Q: What does r2SCAN+rVV10 give for the reaction O-H* + SiHCl3 → O-SiCl3* + H2 on methylated amorphous SiO2 (a model of SiOCH), with 2.8 Si-CH3 and 1.4 OH per nm² (1.45 nm² cell) (remark: one patch of a glass that a learned potential made; the slab may have a lower form)?
A: The net Bader charge of the reacting O atom at the TS is -1.56 e and the net Bader charge of the reacting Si atom at the TS is 3.05 e.